DFT results

| Crystal | Symmetry | Functional | Remark | ΔH_f [eV atom⁻¹] |
|---|---|---|---|---|
| BaB2HfO6 | No. 148 | rev-vdW-DF2 | doubtful: it includes the strain energy of another functional's geometry | -3.2 |